At the DFT (r2SCAN) level, triclinic Au13Cu2 (space group P-1) shows a N(EF) with SOC of 0.28 per eV per atom.